{"compound": "MoNi3", "space_group": "P63/mmc", "method": "r²SCAN", "average DOS within approximately ±0.2 eV of the Fermi level [states/eV per atom]": 0.970}
{"compound": "Sr3GaO", "space_group": "Pm-3m", "method": "LDA", "remark": "without LO-TO splitting", "ω_max(Γ) [cm⁻¹]": 262}
{"compound": "CdB2GeO6", "space_group": "R-3", "method": "HSE06", "electron band mass [m₀]": 0.49}
{"compound": "KTlHfF6", "space_group": "P312", "method": "LDA", "ΔE_f [eV/atom]": -3.29}
{"compound": "LaCuGe3", "space_group": "I4mm", "method": "r2SCAN+rVV10", "volume [Å3/atom]": 19.6}
{"compound": "SrCa2LaRu", "space_group": "P4/mmm", "method": "PET-OMat-S (machine-learned potential)", "remark": "without LO-TO splitting", "ω_max(Γ) [cm⁻¹]": 184}
{"compound": "LaLu2Ga2", "space_group": "Fmmm", "method": "r²SCAN", "average DOS within approximately ±0.4 eV of the Fermi level [states/eV per atom]": 0.714}
{"compound": "Ag2TiInO4", "space_group": "C2/m", "system": "lattice fixed to that of Ag2CrInO4", "method": "HISS", "magnetic moment per atom [μ_B/atom]": 0.00}
{"compound": "InAl2P2As", "space_group": "P3m1", "system": "(10-10) in-plane biaxial strain of +4.5%, no out-of-plane cell relaxation", "method": "B1WC", "calculated lowest direct band-gap energy E_dir [eV]": 1.186}
{"compound": "Pb3SnTe4", "space_group": "R-3m", "method": "PBEsol", "ΔE_f [eV/atom]": -0.35}
{"compound": "Be3Cu5S6Se2", "space_group": "P3m1", "method": "r²SCAN", "average DOS within approximately ±0.4 eV of the Fermi level [states/eV per atom]": 0.484}
{"compound": "SnGeSeTe", "space_group": "P21/m", "method": "DD-PBE0", "remark": "doubtful: the step to a band edge, which was taken from another method's bands, may not hold here", "calculated lowest direct band-gap energy E_dir [eV]": 0.678}
{"compound": "Mg4RhAg", "space_group": "P4/mmm", "method": "PBEsol", "average DOS within approximately ±0.2 eV of the Fermi level [states/eV per atom]": 0.281}
{"compound": "In2BP3", "space_group": "I-4m2", "system": "-1.2% (001) biaxial strain", "method": "LDA", "remark": "doubtful: the gap is so narrow that the bands may be crossed or inverted", "calculated lowest direct band-gap energy E_dir [eV]": 0.260}
{"compound": "MnCoNi4", "space_group": "Pmm2", "system": "at 5 GPa", "method": "r²SCAN", "a-axis lattice constant [Å]": 2.512, "lattice parameter b [Å]": 3.454, "lattice parameter c [Å]": 7.485, "ρ [g/cc]": 8.914, "nearest-neighbor distance averaged over all atoms [Å]": 2.444, "shortest Mn–neighbor distance in the first coordination shell [Å]": 2.501}
{"compound": "MoAs", "space_group": "P-6m2", "method": "optB86b-vdW", "product of resistivity and electron mean free path in the ab plane [10⁻¹⁶ Ω m²]": 13.87, "(ρλ)_c [10⁻¹⁶ Ω m²]": 10.50}